With HSEsol, we obtain for tetragonal CuSn4 (101) [No. 125] (6.4 Å thick) (remark: doubtful: it includes the strain energy of another functional's geometry) a γ_surf of 0.52 J m-2.